triclinic Mg$_8$Ni$_3$Mn$_2$O$_{13}$ in P1 (double counting: following, kelvin: 600) was studied in PBEsol+DMFT at 600 K, paramagnetic, where its calculated paramagnetic-phase band gap from dynamical mean-field theory equals 5.0 eV, its largest persistent on-site moment along one axis in the paramagnetic DMFT solution equals 4.83 μ_B and its largest unscreened (instantaneous) local moment along one axis within DMFT equals 4.84 μ_B.

Within r2SCAN+DMFT at 600 K, paramagnetic, rhombohedral Mg$_3$CoO$_4$ in R-3m (double counting: following, kelvin: 600) is found to have a calculated paramagnetic-phase band gap from dynamical mean-field theory of 5.0 eV, a largest persistent on-site moment along one axis in the paramagnetic DMFT solution of 2.88 μ_B and a largest unscreened (instantaneous) local moment along one axis within DMFT of 2.90 μ_B.

Na2PbNiO4 in C2/c (double counting: following, kelvin: 600) was studied in r2SCAN+DMFT at 600 K, paramagnetic, where its calculated paramagnetic-phase band gap from dynamical mean-field theory equals 1.9 eV, its largest persistent on-site moment along one axis in the paramagnetic DMFT solution equals 1.88 μ_B and its largest unscreened (instantaneous) local moment along one axis within DMFT equals 1.91 μ_B.

Within r2SCAN+DMFT at 600 K, paramagnetic, cubic BaNbO$_3$ (double counting: following, kelvin: 600) is found to have a calculated paramagnetic-phase band gap from dynamical mean-field theory of 0.0 eV and a mass enhancement m*/m from DFT+DMFT of 1.26.